| Crystal | Space group | Theory | Remark | SHG tensor component d14 [pm/V] |
|---|---|---|---|---|
| orthorhombic BaAg2HfS4 | I222 | DFT-r2SCAN | signs depend on the cell's orientation | 9.72 |